Simulation summary

formula; system; functional; remark; core-level Cl 2p3/2 binding-energy shift (relative to Cl bonded to Mo in gaseous MoO2Cl2) [eV]; initial-state part of the Cl 2p3/2 shift (relative to Cl bonded to Mo in gaseous MoO2Cl2) [eV]; final-state (screening) part of the Cl 2p3/2 shift (relative to Cl bonded to Mo in gaseous MoO2Cl2) [eV]
amine-functionalized monoclinic HfO2(001) bearing 3.8 bridging NH2 and 3.8 bridging OH groups per square nanometer; Cl atom (bonded to Mo) of intact adsorbed MoO2Cl2, adsorbate coverage of 0.95 per nm²; r2SCAN ΔSCF on r2SCAN+rVV10 geometries; "not checked against measurements; the surface is metastable, as it has a lower form"; -3.13; -1.92; -1.21